Simulation summary

orthorhombic C6H6ClN in Pnma, No. 62 was studied in r²SCAN+rVV10, where its energy above hull equals 252 meV/atom, its cohesive energy equals 4.84 eV/atom and its density equals 1.55 g/cm³.

Within r2SCAN, monoclinic Au5 Cu4 Ga2 in C2/m, No. 12 is found to have a mean Bader charge (Cu) of 0.25 e, a mean Bader charge (Au) of -0.43 e and a mean Bader charge (Ga) of 0.57 e.

tetragonal Au6 Mg1 Ni1 in P4/mmm, No. 123 was studied in r2SCAN, where its reflectance (450 nm) equals 54 %, its reflectance (550 nm) equals 63 %, its reflectance (633 nm) equals 72 % and its reflectance (650 nm) equals 73 %.

Within r²SCAN+rVV10, Y8GaGe3Te4 in R-3m is found to have a volume of 27.4 Å³/atom.

trigonal Br6 Ni1 Rb1 Rh1 in P312, No. 149 was studied in HSE06, where its sizes of the largest moments within atomic spheres (Ni) equals 1.65 μB.

Within r²SCAN+rVV10, tetragonal Ge1 La5 S4 in I4/m, No. 87 is found to have an absorption of a small sphere in water (400 to 700 nm) of 21 μm²/μm³ and an absorption of a small sphere in water (700 to 1350 nm) of 20 μm²/μm³.

Within r2SCAN, La3PdPt2Pb3 in P-62m is found to have an interband ε2 (0.5 eV) of 49, an interband ε2 (0.75 eV) of 30, an interband ε2 (1 eV) of 36, an interband ε2 (1.25 eV) of 35, an interband ε2 (1.5 eV) of 36 and an interband ε2 (2 eV) of 20.

tetragonal Nb1 Ni12 Sn3 in P4/mmm, No. 123 was studied in r2SCAN, where its width of hyperbolic range equals 0.00 eV and its mean interband ε2 from 800 to 2500 nm equals 62.